Computed values

formula; case; functional; energy of mixing from In4Ga2TeSe5 and Al4Ga2TeSe5 as such sheets [meV/atom]
Al3Ga2InSe5Te; 2D slab; PET-OMat-S (machine-learned potential); -3.501